Computed values

compound  space group  theory  calculated energy gap [eV]
SrNi2Sn2  I4/mmm  HSE  0.00